First-principles data

rock-salt ZnO [Fm-3m], -3% biaxial strain in the (110) plane by PBE => strain energy Es 16.37 meV/atom, average in-plane normal stress (+ tensile, − compressive) -8.498 GPa